[HSE06] defect complex of Sn_Ga and F near the interface of amorphous Al₂O₃ on amorphous InGaZnO₄, z = 0.6 Å into amorphous InGaZnO₄, with z = 0 at interface 1 (remark: one site in one model; includes a wider rearrangement of the stack; not checked against measurements): F binding energy relative to interstitial F 6.3 Å into a-InGaZnO₄, positive if bound, E_F at the VBM of a-InGaZnO₄ = 1.25 eV